{"formula": "rhombohedral Ca₂AsPS₆", "sg": "R3, rhombohedral", "case": "+1% (0001) biaxial strain, out-of-plane dimension fixed", "xc": "MACE-MPA-0+D3(BJ) (machine-learned potential)", "lowest optical phonon at the zone centre (negative if imaginary) [cm⁻¹]": 56.28}
{"formula": "Na2PbI4", "sg": "Cmmm", "case": "+2.4% biaxial strain in the (001) plane", "xc": "HSE06", "computed band gap [eV]": 3.70}
{"formula": "IrAl", "sg": "Pm", "xc": "LDA", "density of states within about 0.2 eV of the Fermi level [states/eV per atom]": 0.400}
{"formula": "rhombohedral ordered CdS₀.₂₅Te₀.₇₅", "sg": "R3m, rhombohedral", "xc": "HSE06", "formation energy [eV per atom]": -0.61}
{"formula": "tetragonal ordered Ga₀.₈Al₀.₂Sb", "sg": "I-4, tetragonal", "xc": "HISS", "transverse speed of sound in a polycrystal [km/s]": 2.687, "elastic Debye temperature [K]": 290.3}
{"formula": "rhombohedral FrRb₂Ag₃As₂", "sg": "R-3m, rhombohedral", "xc": "GGA-PBEsol", "remark": "doubtful", "static dielectric constant": 12.8}
{"formula": "rock-salt CdS", "sg": "Fm-3m", "case": "+4.5% uniaxial strain along [001]", "xc": "r²SCAN", "lowest optical phonon at the zone centre (negative if imaginary) [cm⁻¹]": -39.58}
{"formula": "orthorhombic W₂Ru₃Al₃", "sg": "Amm2, orthorhombic", "xc": "GGA-PBEsol", "volume [Å³ per atom]": 14.2}
{"formula": "trigonal RbLaSnBr₆", "sg": "P312, trigonal", "xc": "LDA", "computed smallest direct gap [eV]": 3.087}
{"formula": "monoclinic Cu₄SnGeS₆", "sg": "Cm, monoclinic", "case": "+2% (100) biaxial strain", "xc": "GGA-PBEsol", "remark": "without LO-TO splitting", "highest zone-center phonon frequency [cm⁻¹]": 349}
{"formula": "Li2ScRhO4", "sg": "P2/m", "xc": "WC", "hole mass (harmonic mean over directions) [m_e]": 1.967}
{"formula": "chalcopyrite MgSiAs₂", "xc": "PET-OMAD-S (machine-learned potential)", "shear modulus (Hill average) [GPa]": 24.05, "Young's modulus (Hill average) [GPa]": 63.62, "elastic constant C11 [GPa]": 89.82, "elastic constant C12 [GPa]": 44.78, "elastic constant C13 [GPa]": 52.31, "elastic constant C33 [GPa]": 65.41}
{"formula": "monoclinic GaNbO₄", "sg": "C2/m, monoclinic", "xc": "LDA", "remark": "doubtful: it includes the strain energy of another functional's geometry", "formation energy [eV per atom]": -2.70}
{"formula": "tetragonal ordered AlAs₀.₅P₀.₅", "sg": "P-4m2, tetragonal", "xc": "r²SCAN", "highest zone-centre vibration of the computed cell [cm⁻¹]": 416.9}
{"formula": "monoclinic Fe₂CoNi₅", "sg": "P2/m, monoclinic", "xc": "EAM (force field)", "transverse speed of sound in a polycrystal [km/s]": 2.776, "elastic Debye temperature [K]": 414.7}
{"formula": "cubic HgNi", "sg": "Pm-3m, cubic", "case": "same cell size and shape as AuNi", "xc": "PBEsol+DMFT", "largest lasting moment of a d shell in the paramagnet [μB]": 0.065, "largest instantaneous moment of a d shell [μB]": 0.899, "mass enhancement of the quasiparticles": 1.379}